Calculated properties

| Formula | Space group | Case | Functional | Remark | Result |
|---|---|---|---|---|---|
| amorphous InGaZnO_x (In/Ga/Zn molar ratio 5/1/3) | - | In atom (bonded to 5 O; 3.00 Å from the defect) at an O vacancy (charge +2; the missing O was bonded to 3 In and 1 Zn; nearest metals Zn at 2.2 Å, In at 2.4 Å, In at 2.5 Å, In at 2.6 Å and In at 3.0 Å) | DFT-r2SCAN | not checked against measurements; a learned potential made the glass; without the cell's charged background, about 0.2 eV higher per unit of positive charge; with the core hole its sign may differ | initial-state ΔBE(In 1s) vs. the In mean in the defect-free film 0.29 eV; ΔE_B(In 1s, initial state) with respect to the same site in the defect-free cell -0.03 eV |
| 2H-MoTe2 | P63/mmc | Mg on Mo's site | DFT-HSE06 | this charge state isn't settled | nearest-neighbour distance d_NN of Mg (neighbour: Te), charge 0 2.78 Å; Mg displacement from the ideal lattice site, charge state 0 0.30 Å; nearest-neighbour distance d_NN of Mg (neighbour: Te), charge -1 2.82 Å; Mg displacement from the ideal lattice site, charge state -1 0.08 Å; nearest-neighbour distance d_NN of Mg (neighbour: Te), charge -2 2.81 Å; Mg displacement from the ideal lattice site, charge state -2 0.07 Å |
| decomposition of HCOOH* to CHOH* + O* over Ru(0001) in the presence of coadsorbed cyclopentadienyl (Cp) at 1.9 nm⁻² | - | 1.59 nm² cell | harmonic transition-state theory on RPBE//rev-vdW-DF2 | an adsorbed state may be short-lived | log10 of the site-normalized backward rate constant in s⁻¹ at unit coverages, 300 °C 3.3 |
| pristine (010) facet of Pnma NiSi (smallest lattice constant b) | - | C atom (bonded to 3 H and N; one of 2 alike) of intact adsorbed SiH3(NMe2), coverage 0.89 per nm² | RPBE ΔSCF on r2SCAN+rVV10 geometries | its lab check passed, but had no case like this; the thin slab distorts; the surface is metastable, as it has a lower form | E_B(C 1s) (E_F = 0, calibrated to one experimental line) 285.97 eV |
| (111) surface of CaF2 | - | ligand transfer F* + BCl3 → Cl* + BFCl2, which hands Cl to a top Ca atom (originally bonded to 7 F), 1.52 nm² cell | ωB97M-V//r2SCAN+rVV10 | r2SCAN+rVV10 missed its lab check on barriers; a lower path may exist; a more strongly bound state lies off this path; the saddle may be that of another motion | overall barrier including desorption (largest rise from any state to a later one) 0.51 eV |
| gaseous Rh(C5Me5)(CO) | - | name: carbonyl(pentamethylcyclopentadienyl)rhodium | binary-encounter-Bethe (BEB) theory on G0W0 levels//ωB97X-D3(BJ) | not checked against measurements; a ground state's spin is unsure | total ionization cross section at an incident electron energy of 8 eV 0.653 Å²; total ionization cross section at an incident electron energy of 10 eV 2.15 Å²; total ionization cross section at an incident electron energy of 12 eV 3.93 Å²; total ionization cross section at an incident electron energy of 15 eV 7.58 Å²; total ionization cross section at an incident electron energy of 20 eV 15.6 Å²; total ionization cross section at an incident electron energy of 30 eV 27.0 Å² |
| a-GaZnO (Ga:Zn = 2:1) | - | Zn atom (neighbours O at 1.83, 1.93 and 1.95 Å; nearest metal Zn at 2.93 Å; 2.17 Å from the defect) at an O vacancy (charge +2; the missing O was bonded to 2 Ga and 1 Zn; nearest metals Zn at 2.2 Å, Ga at 2.9 Å, Ga at 3.4 Å, Ga at 3.4 Å and Zn at 3.4 Å) | r2SCAN ΔSCF | not checked against measurements; a learned potential made the glass; includes a lasting rearrangement of the glass; without the cell's charged background, about 0.2 eV higher per unit of positive charge | zinc 2p core-level binding energy minus its mean value in the film without defects 1.08 eV |
| amorphous SiO_x (x = 1.5) in a supercell of composition Si44O66 | - | reaction Si-O + HCl → Si-Cl + H-O of one molecule with one Si-O bond, at one 1.66 Å bond picked for a low transition state, with the attacked Si bonded to 2 O and 2 Si, and the leaving O to 2 Si at an angle of 145° to the bond | r2SCAN+rVV10 | not checked against measurements; the glass is a bond-switching model | pre-reaction complex (PRC) formation energy from the free gas molecule and the empty glass host -0.43 eV |
| amorphous Al2O3/amorphous InGa3Zn2O8 heterostructure | - | O atom (bonded to 2 Ga at 1.85 Å and 1 Zn at 1.92 Å; 2.8 Å from the defect's centre; 1.4 Å into the amorphous InGa3Zn2O8 from the interface) at interstitial O (charge -2; 0.8 Å into the amorphous InGa3Zn2O8 from the interface) in a stack | DFT-HSE06 | one small model of the interface; includes a wider rearrangement of the stack; atoms move off their sites | IAO-derived net atomic charge q(O) in the ground state -0.95 e |
| amorphous InGaZnO_x (In/Ga/Zn molar ratio 1/3/2) | - | Zn atom (with a share of the trapped electrons; neighbours O at 1.97, 1.98 and 2.19 Å; nearest metal In at 2.62 Å; 2.77 Å from the defect) at interstitial H (charge -1; as a hydroxyl; nearest metals Zn at 2.4 Å, Ga at 2.4 Å, In at 2.7 Å, Zn at 2.8 Å and Zn at 2.8 Å) | r2SCAN ΔSCF | not checked against measurements; a learned potential made the glass; metals trap two of the electrons, and in HSE06 such forms are almost never as stable as charge +1; without the cell's charged background, about 0.2 eV higher per unit of positive charge | zinc 2p core-level binding energy minus its mean value in the film without defects -0.05 eV |
| C on O's site with added H near the interface of amorphous Al2O3 on amorphous InGaZnO4 | - | 3.5 Å into the amorphous InGaZnO4 from interface 2 | TASK | one site in one model; one charge is only metastable; the glass itself may hold the carrier; the passivant doesn't stay bonded at the defect; includes a wider rearrangement of the stack; an unsure charge correction; the same calculation in HSE06 missed its lab check | ε(+5/+4) − E_VBM, a-InGaZnO4 3.26 eV |
| hydroxylated (111) surface of bixbyite Y2O3 with 3.1 bridging OH groups per nm², following adsorption of 1.0 HCl per nm² | - | removal of one surface atom as H2O(g), 1.94 nm² cell | HSE06//r2SCAN+rVV10 | not checked against measurements; a rebuilt layer, which a real surface needn't reach; an upper bound | removal energy at the easiest site found, with any ligands taken from the surface 1.73 eV |
| Co at the coherent twin boundary of a Σ3 (111)[1-10] symmetric tilt bicrystal of fcc Ir | - | substituting for Ir, 3.12 solute atoms per nm² | LDA + Landauer transport | the same calculation in r2SCAN missed its lab check on pure metals' clean boundaries; what a magnetic solute adds depends strongly on the functional; may not be converged | excess specific resistance relative to the clean boundary 0.0868 fΩ m²; area-specific resistance 0.183 fΩ m²; mean electron reflectance 26.0 %; G/A (Landauer) 1.423 ×10¹⁵ S/m² |
| pre-reactive complex of the abstraction TaI5 + GeH3 → TaI4 + GeH3I in the gas phase | - | doublet | ωB97M-V//ωB97X-D3(BJ) | not checked against measurements; strong spin-orbit coupling is left out | 298 K enthalpy referenced to the isolated reactants -25.5 kJ mol⁻¹ |
| gaseous Mo(NtBu)F | - | name: (tert-butylimido)fluoromolybdenum | G0W0@ωB97X-D3(BJ)//ωB97X-D3(BJ) | not checked against measurements | binding energy of occupied level 1, counted from the highest, with levels of like energy grouped 8.1 eV; binding energy of occupied level 2, counted from the highest, with levels of like energy grouped 9.1 eV; binding energy of occupied level 3, counted from the highest, with levels of like energy grouped 10.2 eV; binding energy of occupied level 4, counted from the highest, with levels of like energy grouped 10.4 eV; binding energy of occupied level 5, counted from the highest, with levels of like energy grouped 12.3 eV; binding energy of occupied level 6, counted from the highest, with levels of like energy grouped 12.5 eV |
| the gas-phase protolysis RhH(CO)4 + CH3SH → Rh(CH3S)(CO)4 + H2 | - | - | PW6B95-D3(BJ) on a saddle from the learned potential OrbMol-v2 | not checked against measurements; DFT didn't confirm this saddle | relative electronic energy ΔE of the singlet TS (separated reactants as zero) 269.1 kJ mol⁻¹ |
| the aqueous oxidation of the Ge-Ge bond of Ge(OGeH3)(GeH3)2-GeH3 (a cluster model of germanium under its native oxide) by peracetic acid | - | 3 further explicit waters, etchant at 1 mol/L, multistep oxidation | r2SCAN-D4/SMD//B3LYP-D4 | this method missed its lab check; the change with temperature is unreliable; ωB97M-V's barriers for Ge and SiGe are far above those from measured etch rates | common logarithm of the transition-state theory (TST) rate per bond per second in 1 molar etchant at 80 °C -1.2 |
| vacant C site near the interface of SiO2 on 4H-SiC(1-100) | - | 2.1 Å into the 4H-SiC from interface 2, at a site bonded to 4 Si | DFT-HSE06 | one site in one model; this method missed its lab check | vertical transition level for charge 0 to -1 above the VBM of 4H-SiC 3.25 eV; Franck-Condon relaxation energy in charge state -1 after the vertical transition from 0 0.62 eV; vertical transition level for charge -1 to 0 above the VBM of 4H-SiC 2.03 eV; Franck-Condon relaxation energy in charge state 0 after the vertical transition from -1 0.60 eV; ΔQ = (Σ m_i ΔR_i²)^½ between charge states 0 and -1 2.9 amu^½ Å |
| rutile GeO2 | - | Cd dopant on a Ge site, charge 0, spin 1, about D2h symmetry, nucleus: O with 3 Ge at 1.87 to 1.91 Å, 4.44 Å from the atom with the most spin, mean of 8 alike | DD-PBE0 on HSE06 geometries | - | isotropic ¹⁷O hyperfine constant A_iso -1.06 MHz; ¹⁷O dipolar hyperfine coupling T (A∥ = a_iso + 2T) -1.78 MHz; quadrupolar coupling constant χ of oxygen-17 7.87 MHz; spin-up minus spin-down electron count in the atom's Voronoi cell 0.018 electrons |
| gaseous Ti(MeCp)H3⁻ | - | doublet, anion of: trihydrido(methylcyclopentadienyl)titanium | ωB97X-D3(BJ) | - | minimum Hirshfeld N_α − N_β for one terminal H on the central Ti 0.00; maximum Hirshfeld spin population on a single terminal H atom bonded to the central Ti 0.01 |
| a-InZnO (In:Zn = 2:1) | - | Zn atom (bonded to 4 O; 3.61 Å from the defect) at interstitial H (charge -1; as H on metal; nearest metals Zn at 1.8 Å, In at 1.9 Å, Zn at 2.3 Å, Zn at 2.9 Å and In at 3.5 Å) | LAK on r2SCAN geometries | such values missed their lab check; a learned potential made the glass; usually not the lowest form at this charge; the sign means little, as η is near 1 | C_Q (e²qQ/h) of ⁶⁷Zn -20.7 MHz |
| aqueous-phase scission of the indium–nitrogen bond in InF2(H2O)-NHIn(OH)2(H2O) (a molecular model for InN) by the F⁻ ion | - | 3 further explicit waters, etchant at 1 mol/L, a path on which the metal first binds the new group | PBE0-D3(BJ)/SMD//B3LYP-D4 | this method missed its lab check; the metal has fewer neighbors than in many solids, so may react far more easily than its film; the metal may hold too few waters; ωB97M-V's barriers on metals are below measured ones; forms with a further bridge, which can be much lower, were left out | overall free-energy barrier ΔG‡ (25 °C, largest climb from the reactants or any earlier minimum) 74.2 kJ mol⁻¹; common logarithm of the transition-state theory (TST) rate per bond per second in 1 molar etchant at 25 °C -0.2 |
| cleavage of CH2N* into HCN* + H* on a D0₂₃ ZrAl3(110) slab terminated by Al | - | - | rev-vdW-DF2 | - | C-H bond length in the transition state (breaking bond) 1.61 Å; abs(ν_imag) at the TS, rigid slab 779 1/cm; transition-state net Bader charge of the adsorbate -2.50 e; ZPE correction to E_a,fwd -0.15 eV |
| *NH3 → *NH2 + *H on Mo(110) predosed with iodine to 6.2 atoms nm⁻² | - | 1.12 nm² cell | harmonic transition-state theory on optB88-vdW//rev-vdW-DF2 | the same calculation in rev-vdW-DF2 missed its lab check on clean surfaces' barriers; any barrier to entering the layer is left out | log10 of the unblocked reaction probability per gas-surface encounter at 300 °C (no blocking by the layer) -4.0 |
| rutile (TiO2) | - | Ru dopant on a Ti site, net spin 3 μB at charge +1 and 2 μB at charge 0, in a metastable form at charge +1 | DD-r2SCAN | depends on the cell's size; such barriers missed their lab check, and real ones can be far lower | E_b (Marcus), electron capture, q = +1 0.26 eV |
| a free-standing (001) film of 6 cation layers cut from monoclinic (P21/c) ZrO2 | - | 2×1 cell, bare, doped with 1 N for O and 1 F for O per 54 Å² cell, dopants in the outermost cation layer | one-shot HSE06 on r2SCAN+rVV10 orbitals and geometries | not checked against measurements | N solution energy with HF and NH3 as sources and H2O as sink 0.910 eV per N |
| amorphous In-Ga-Zn oxide (In:Ga:Zn = 2:3:1) | - | O atom (neighbours Ga at 1.92 Å (which has 4 O), Ga at 1.99 Å (5 O), In at 2.29 Å (5 O), In at 2.49 Å (5 O); 2.53 Å from the defect) at an O vacancy (charge +2; the missing O was bonded to 2 In and 2 Ga; nearest metals Ga at 2.1 Å, In at 2.3 Å, Ga at 2.4 Å, In at 2.7 Å and Ga at 3.3 Å) | LAK ΔSCF on r2SCAN geometries | not checked against measurements; a learned potential made the glass; without the cell's charged background, about 0.2 eV higher per unit of positive charge | oxygen 1s core-level binding energy minus its mean value in the film without defects 0.75 eV |
| hydroxyl-terminated monoclinic HfO2(-111) with 2.3 terminal and 2.3 bridged OH per nm² | - | band of the O-H stretch of hydrogen-bonded OH bonded to two Hf (2 modes per cell) at the reacting site before the step O-H* + ZrCl4 → O-ZrCl3* + HCl, 1.3 nm² cell | rev-vdW-DF2 | - | bond length averaged over the stretching bonds 1.012 Å |
| a-GaZnO (Ga:Zn = 5:1) | - | Ga atom (bonded to 4 O; 2.99 Å from the defect) at an O vacancy (charge 0; the missing O was bonded to 3 Ga; nearest metals Ga at 1.5 Å, Ga at 1.7 Å, Ga at 2.9 Å, Ga at 3.0 Å and Zn at 3.5 Å) | DFT-r2SCAN | such values missed their lab check; a learned potential made the glass; the sign means little, as η is near 1 | C_Q(⁷¹Ga) 15.5 MHz; asymmetry parameter of the nuclear quadrupole interaction 0.96 |
| gas-phase dissociative ionization e⁻ + Te(OH)(OtBu) → Te(OH)⁺ + OtBu + 2 e⁻ | - | - | B2GP-PLYP-D3(BJ)//ωB97X-D3(BJ) | not checked against measurements | reaction threshold energy from thermochemistry at 0 K 11.05 eV |
| (100) germanium substrate, originally bare with buckled dimers in a p(2×2) pattern, that has taken up 6.3 × 10¹⁴ HF/cm² | - | recoil ejection of GeF2 from the surface, kick along the outward normal to the group GeF2 as a whole, which has 2 Ge-Ge bonds to the surface and whose Ge lies 3.38 Å below the highest atom, 1.28 nm² cell at 0 K, one trajectory after a recoil of 3.928 eV | r2SCAN molecular dynamics | - | mag. moment on the GeF2 (atomic spheres, 20.8 fs) 0.00 μ_B; mag. moment on the GeF2 (atomic spheres, 43.3 fs) 0.00 μ_B; mag. moment on the GeF2 (atomic spheres, 76.3 fs) 0.00 μ_B; mag. moment on the GeF2 (atomic spheres, 142.3 fs) 0.00 μ_B; mag. moment on the GeF2 (atomic spheres, 239.8 fs) 0.00 μ_B; mag. moment on the GeF2 (atomic spheres, 314.8 fs) 0.00 μ_B |
| rhombohedral perovskite LaAlO3 | - | Sb dopant on an Al site, charge 0, atom: O with 1 Al at 1.88 Å, 1 Sb at 2.08 Å and 4 La at 2.50 to 3.02 Å, 2.1 Å from the defect | PBEsol ΔSCF on r2SCAN geometries | such values missed their lab check | O 1s core-level binding energy shift from the defect-free crystal 0.03 eV |